DFT results

compound & case & method & remark & ⁶⁷Zn quadrupolar coupling constant C_Q [MHz] \\
\hline
a-InGaZnO4 cooled at a rate of 270 × 10¹² K/s & Zn atom (bonded to 4 O at 1.85 to 2.09 Å), quenched structure 2, no defects & HSE06 on r2SCAN geometries & such values missed their lab check; a learned potential made the glass & -40.4 \\